Computed values

formula, symmetry, theory, density of states within about 0.2 eV of the Fermi level [states/eV per atom]
Ta2SiGe3, C2, DFT (LDA), 0.303